crystal & space group & theory & largest atomic moment [μB] & magnetisation [T] & size of the spin polarisation at Fermi level [%] & lead of parallel spins over the best other order [meV per magnetic atom] \\
\hline
Ga$_{3}$Fe$_{2}$Mn$_{4}$ & I4/mmm & DFT (r2SCAN) & 3.45 & 0.00 & 0.00 & -11 \\